First-principles data

Interstitial Cl (Cl<sub>i</sub>) in B<sub>2</sub>Zr [P6/mmm] (most favorable position, Cl 2-fold coordinated by B) was studied in r²SCAN, where its minimum Cl-B distance equals 1.67 Å and its distance from Cl to the nearest ideal B lattice site equals 1.07 Å.